We ran DFT-PBE on neutral interstitial Sc in ordered Sc0.25In0.25Al0.5N (Pm) (cell size N_atoms = 32) (remark: doubtful) and found that its M_tot per cell is 0.236 μ_B and its largest local magnetic moment (spin contribution) is 0.028 μ_B.